Simulation summary

| Formula | Symmetry | Theory | Result |
|---|---|---|---|
| LaGaSb2 | P6/mmm, hexagonal | r2SCAN+rVV10 | states at the Fermi level 0.24 per eV per atom |
| K2AgSrCl5 | Cmc21, orthorhombic | r2SCAN+rVV10 | electron mass (along a) 0.40 m_e; electron mass (along c) 0.45 m_e; electron mass (along b) 0.59 m_e |
| K4MgW3O12 | P-1, triclinic | r2SCAN shifted to the HSE06 gap | refractive index at 589 nm (at 52° from a) 1.74; refractive index at 589 nm (at 27° from b) 1.75; refractive index at 589 nm (at 36° from c) 1.75 |
| CaPd2Bi3 | Pmc21, orthorhombic | r2SCAN+rVV10 | states at Fermi level with spin-orbit coupling 0.37 per eV per atom |
| RbTlGe2Br6 | C2/c, monoclinic | r2SCAN+rVV10 | mean Bader charge (Rb) 0.85 e; mean Bader charge (Tl) 0.71 e; mean Bader charge (Ge) 0.94 e; mean Bader charge (Br) -0.57 e |
| Pb2US4 | Pbam | r2SCAN+rVV10 | formation energy -1.13 eV/atom |
| Ti2P | Pnma | r²SCAN | elastic constant (C11) 287 GPa; elastic constant (C12) 119 GPa; elastic constant (C13) 75.2 GPa; elastic constant (C22) 257 GPa; elastic constant (C23) 105 GPa; elastic constant (C33) 321 GPa |
| LiTlNpCl6 | P-31c, trigonal | r2SCAN+rVV10 | magnetisation 0.13 T |
| CaLaNi6Pd2B2 | P6/mmm, hexagonal | r²SCAN | states at the Fermi level 0.24 per eV per atom |
| LaMgPd | Pmma | r²SCAN | unscreened plasma energy of free electrons 2.69 eV; least unscreened plasma energy over polarisations 2.39 eV; lowest plasmon 10.71 eV; plasmonic quality −ε1/ε2 at 633 nm 0.47; sunlight absorbed by an opaque piece 39 %; daylight through a 10 nm film 34 % |
| CoInCl6 | C2 | r2SCAN+SOC | valence spin splitting 4 meV; conduction spin splitting 0.00 meV |
| SrIr3Si2 | Imma, orthorhombic | r²SCAN | bulk modulus 186 GPa |
| Sr2AgSn3 | Cm | r²SCAN | states at Fermi level with spin-orbit coupling 0.47 per eV per atom |
| MgThSe3 | Cmcm, orthorhombic | r2SCAN+SOC | valence spin splitting 0.00 meV; valence spin splitting coefficient α 0.00 eV Å; conduction spin splitting 0.00 meV; conduction spin splitting coefficient α 0.00 eV Å |
| InCrSn2Cl8 | P-1, triclinic | r2SCAN+U+rVV10 | effective density of valence states at 300 K 3.9e+20 per cm³; distance to the next valence band of its spin 0.22 eV; distance to the valence top of the other spin 0.01 eV |
| Li2LaCeS4 | P2/m | r²SCAN | electron mass (normal to the bc plane) 0.74 m_e; electron mass (along b) 0.97 m_e; electron mass (along c) 1.0 m_e |
| Ti3Co4In | R-3m, rhombohedral | r²SCAN | mean interband ε2 from 800 to 2500 nm 20 |
| Ti5AlGe3 | P63/mcm, hexagonal | r²SCAN | formation energy -0.62 eV/atom |
| Sb3PoO9 | Cmcm, orthorhombic | r2SCAN shifted to the HSE06 gap | theoretical onset above band gap 0.21 eV; onset of direct absorption at 10 per μm 2.11 eV; direct absorption at 589 nm 9.0 per μm; efficiency of an ideal solar cell 0.5 μm thick by direct absorption 18.2 % |
| NiRh4CuGa2 | P4/mmm | r²SCAN | unscreened plasma energy of free electrons 4.82 eV; least unscreened plasma energy over polarisations 4.73 eV; lowest plasmon 17.12 eV; plasmonic quality −ε1/ε2 at 633 nm 0.18; sunlight absorbed by an opaque piece 39 %; daylight through a 10 nm film 21 % |
| Nb4MoRu3 | Pmmm | r²SCAN | bulk modulus 242 GPa |
| LaPd3Zn9 | C2/m | r²SCAN | mean Bader charge (La) 1.49 e; mean Bader charge (Pd) -0.73 e; mean Bader charge (Zn) 0.08 e |
| Cs4Mn3Cl10 | I4/mmm, tetragonal | r2SCAN+U+rVV10 | hole mass (in the ab plane) 6.7 m_e; hole mass (along c) 4.5 m_e |
| CdCN2 | R-3m, rhombohedral | GW (G₀W₀@r2SCAN) | theoretical band gap 4.18 eV |